At the PET-OMAD-S (machine-learned potential) level, SiGe [P-6m2] shows a formation energy of 0.01 eV per atom.